Simulation summary

uncovered Cu(111) compared with a SiOCH surrogate, methylated amorphous SiO₂ carrying 2.8 Si-bound CH₃ and 1.4 OH per nm², initial uptake of SiH2I2 with no inhibitor, 10 Pa precursor partial pressure by transition-state theory on rev-vdW-DF2//r2SCAN+rVV10 (no better than guessing on published processes) (remark: this method missed its lab check on sticking probabilities; first steps on ideal surfaces, not a film's selectivity; one patch of a glass that a learned potential made; the slab may have a lower form; this approach missed its lab check on selectivity; uptake on Cu(111) may be too high) => log10 of the relative uptake rate on Cu(111) versus SiOCH at 250 °C 10.0, log10 of the relative uptake rate on Cu(111) versus SiOCH at 400 °C 9.0, log10 of the relative uptake rate on Cu(111) versus SiOCH at 550 °C 8.4